{"formula": "Pt7In3", "sg": "C2/m", "xc": "r2SCAN-L", "calculated band gap [eV]": 0.00}
{"formula": "tetragonal RbCdCl2Br", "sg": "P4/mmm, #123", "xc": "CAM-B3LYP", "remark": "without LO-TO splitting", "top optical phonon [cm⁻¹]": 231}
{"formula": "ScTiSnN", "sg": "P-3m1", "xc": "DFT (PBEsol)", "volume [Å³ per atom]": 15.3}
{"formula": "rhombohedral PrAlH6", "sg": "R-3m, #166", "xc": "PBEsol+SOC", "net moment [μB per atom]": 0.24}
{"formula": "rhombohedral Mg2Sc2Pt3", "sg": "R-3m, #166", "case": "-1.5% biaxial strain in the (0001) plane", "xc": "r2SCAN meta-GGA", "lattice constant a [Å]": 4.509, "lattice constant c [Å]": 21.79, "density [g/cm³]": 9.395, "mean distance to the nearest neighbour [Å]": 2.703, "shortest distance from Pt to its first shell of neighbours [Å]": 2.683, "longest distance from Pt to its first shell of neighbours [Å]": 3.125}
{"formula": "L1₁-ordered PtCu", "case": "-1.6% biaxial strain in the (10-10) plane", "xc": "PET-OMAD-S (machine-learned potential)", "energy relative to the unstrained cell [meV/atom]": 7.565, "mean in-plane stress, positive in tension [GPa]": -5.812}
{"formula": "hexagonal hafnium disulfide (HfS2)", "sg": "P63/mmc, #194", "xc": "DFT-LDA", "reflectance at 589 nm [%]": 23.33, "refractive index at 589 nm": 2.317, "extinction coefficient at 589 nm": 1.042, "refractive index at 193 nm": 2.513, "extinction coefficient at 193 nm": 1.897, "experiment": "HfS2 (P-3m1): refractive index = 2.49"}
{"formula": "orthorhombic La4RuAg3", "sg": "Pmm2, #25", "xc": "HSEsol", "density of states within about 0.2 eV of the Fermi level [states/eV per atom]": 0.603}
{"formula": "orthorhombic Sc4CSeS2", "sg": "Cccm, #66", "xc": "r2SCAN meta-GGA", "density of states within about 0.4 eV of the Fermi level [states/eV per atom]": 0.363, "energy relative to the I4/mmm order [meV/atom]": 11.37}
{"formula": "orthorhombic FeMn", "sg": "Pmma, #51", "xc": "RPA@PBEsol", "remark": "doubtful: it includes the strain energy of another functional's geometry", "energy of formation [eV per atom]": 0.08}
{"formula": "hexagonal Zr3Ti3CoSeS", "sg": "P-6, #174", "xc": "DFT-LDA", "energy of formation [eV per atom]": -0.95}
{"formula": "cubic AgCu4Sn", "sg": "F-43m, #216", "xc": "rMS-RPBEl", "density of states within about 0.2 eV of the Fermi level [states/eV per atom]": 0.388}
{"formula": "monoclinic Co5Cu", "sg": "P2/m, #10", "case": "-1.5% biaxial strain in the (010) plane", "xc": "DFT (PBEsol)", "longest distance from Co to its first shell of neighbours [Å]": 2.481, "strain normal to the (010) plane [%]": 1.149}
{"formula": "TlPbI2Br", "sg": "Pmmm", "case": "at 2 GPa", "xc": "r2SCAN meta-GGA", "hole mass (harmonic mean over directions) [m_e]": 0.296}
{"formula": "monoclinic Sc2Zr3Co2", "sg": "C2/m, #12", "xc": "HSE06 hybrid DFT", "energy of formation [eV per atom]": -0.05}
{"formula": "NbCoCu4", "sg": "F-43m", "case": "+3% biaxial strain in the (001) plane, other dimensions held", "xc": "DFT-LDA", "remark": "doubtful: the average over energy may be far from the value at the Fermi level itself, and can even change the other way", "density of states within about 0.2 eV of the Fermi level [states/eV per atom]": 0.420}